Calculated properties

We ran r2SCAN on the (100) face of Ba2Mg2Bi3 (C2/m) (remark: on (100), C next to Ba, H to Ba, Bi and Mg) and found that its energy of CH4's fragments side by side in r2SCAN is 1.08 eV.
When the (11-20) surface of GaNb4S8 (R3m) is calculated with r2SCAN (remark: on (11−20), nearest to Nb and S), the energy of CH4's fragments side by side in r2SCAN is 0.93 eV.
We ran r2SCAN on the (101) face of ZnThN2 (Pnma) (remark: on (101), C next to Th, H to N) and found that its energy of CH4's fragments side by side in r2SCAN is 0.23 eV.
When the (01-111) face of Co2Ni5Ga4Sb4 (R-3m) is calculated with r2SCAN (remark: on (0 1 −1 11), C next to Co, H to Co and Ni), the energy of CH4's fragments side by side in r2SCAN is 0.73 eV.
When the (100) face of orthorhombic magnesium silicon nitride is calculated with r2SCAN (remark: on (100), C next to Mg, H to N), the energy of CH4's fragments side by side in r2SCAN is -0.53 eV.
We ran r2SCAN on the (010) surface of MgBeSi2N4 (Pc) (remark: on (010), C next to Mg, H to N) and found that its energy of CH4's fragments side by side in r2SCAN is -0.60 eV.
We ran r2SCAN on the (001) surface of MgTiVO4 (P4122) (remark: on (001), C next to V, H to Mg) and found that its energy of CH4's fragments side by side in r2SCAN is -0.15 eV.
When the (10-10) face of strontia (P63/mmc) is calculated with r2SCAN (remark: on (10−10), C next to Sr, H to O), the energy of CH4's fragments side by side in r2SCAN is -0.01 eV.
When the (210) face of palladium(II) selenide (P42/m) is calculated with r2SCAN (remark: on (210), nearest to Pd), the energy of CH4's fragments side by side in r2SCAN is 0.69 eV.